I4/mcm Pt3Ge(112) on P-3m1 MgO2H2(0001), fit 2 by r2SCAN+rVV10 => minimum interfacial distance 1.92 Å, potential step due to the interface dipole 2.56 eV
P42/nmc ZrO2(100) on P3121 AlAsO4(01-12) by r2SCAN+rVV10 => minimum interfacial distance 1.69 Å